{"compound": "hydroxylated α-cristobalite SiO2(101) (single silanols, 4.9 OH/nm²)", "system": "band of the C-H stretch of CH bonded to two C and Hf (10 modes per cell) at the reacting site before the step O-Hf(C5H5)2Cl* + H2O → O-Hf(C5H5)2(OH)* + HCl (earlier: HfCp2Cl2 binds at O-H and loses Cl as HCl), 1.6 nm² per periodic cell", "method": "r2SCAN+rVV10", "remark": "such values missed their lab check in r2SCAN+rVV10", "harmonic vibrational frequency (intensity-weighted average) [1/cm]": 3232, "0→1 transition wavenumber (Morse oscillator estimate) [1/cm]": 3108, "harmonic wavenumber ν̃ of the deuterated analogue (D instead of H) [1/cm]": 2394}